r2SCAN+rVV10 predicts that NpIn$_2$KI$_6$ in No. 146 has an energy above hull of 64 meV/atom, a cohesive energy of 3.04 eV/atom, a density of 4.60 g/cm³ and a formation energy with spin-orbit coupling of -1.017 eV/atom.